Computed values

At the RPBE level, a 4-atom W cluster on Ru(0001) (unreacted with the surface) (remark: the same calculation in r2SCAN+rVV10 missed its lab check) shows an energy of the heaped or upright form less the flat-lying form of 0.32 eV.

According to RPBE, Sn_4 cluster on the clean TiN(100) surface (prior to any reaction with the substrate) (remark: the same calculation in r2SCAN+rVV10 missed its lab check) has an energy of the heaped or upright form less the flat-lying form of 0.21 eV.

According to PBEsol, a 3-atom Cu cluster on α-cristobalite SiO2(101) with 4.9 Si-H per nm² (unreacted with the surface) (remark: the same calculation in r2SCAN+rVV10 missed its lab check; rests on an intact structure that is metastable against reacting with the surface; the flat form may be barely stable, or a saddle) has an energy of the heaped or upright form less the flat-lying form of 0.41 eV.

At the HSE06+D3(BJ)//r2SCAN+rVV10 level, Mo_4 supported on non-terminated Si(100) with a p(2×2) buckled-dimer structure (prior to any reaction with the substrate) (remark: the same calculation in r2SCAN+rVV10 missed its lab check; an atom lies within the surface; a much lower form may have been missed; rests on an intact structure that is metastable against reacting with the surface; the program warned about an electronic state; the flat form isn't level) shows an energy of the heaped or upright form less the flat-lying form of -0.97 eV.

According to rev-vdW-DF2, Ni_3/α-Al2O3(0001) (clean surface) (prior to any reaction with the substrate) (remark: the same calculation in r2SCAN+rVV10 missed its lab check; the heaped form may be barely stable, or a saddle; the flat form isn't level) has an energy of the heaped or upright form less the flat-lying form of 0.52 eV.

According to rev-vdW-DF2, Ag_6 on single-layer WS2 (prior to any reaction with the substrate) (remark: the same calculation in r2SCAN+rVV10 missed its lab check; the flat form isn't level) has an energy of the heaped or upright form less the flat-lying form of -0.13 eV.

According to rev-vdW-DF2, a 4-atom Fe cluster on monolayer WSe2 (unreacted with the surface) (remark: the same calculation in r2SCAN+rVV10 missed its lab check; the flat form isn't level) has an energy of the heaped or upright form less the flat-lying form of -0.67 eV.

According to HSE06+D3(BJ)//r2SCAN+rVV10, Fe_6 on single-layer MoS2 (prior to any reaction with the substrate) (remark: the same calculation in r2SCAN+rVV10 missed its lab check; the program warned about an electronic state; its magnetic state differs between methods; the flat form isn't level) has an energy of the heaped or upright form less the flat-lying form of 0.35 eV.

At the PBEsol level, Pt6 cluster on Cu(100) (prior to any reaction with the substrate) (remark: the same calculation in r2SCAN+rVV10 missed its lab check; a larger cell may hold a lower, longer shape; rests on an intact structure that is metastable against reacting with the surface) shows an energy of the heaped or upright form less the flat-lying form of 1.20 eV.

At the HSE06+D3(BJ)//r2SCAN+rVV10 level, Mo_4/α-MoO3(010) (clean surface) (prior to any reaction with the substrate) (remark: the same calculation in r2SCAN+rVV10 missed its lab check; an atom lies within the surface; a larger cell may hold a lower, longer shape; the program warned about an electronic state; the flat form isn't level) shows an energy of the heaped or upright form less the flat-lying form of -1.10 eV.

At the r2SCAN+rVV10 level, a cluster of 5 Pd atoms on adsorbate-free tetragonal W2N(001) isostructural with β-Mo2N (prior to any reaction with the substrate) (remark: this method missed its lab check; the slab's magnetism may be an artefact; the surface is metastable, as it has a lower form) shows an energy of the heaped or upright form less the flat-lying form of 2.69 eV.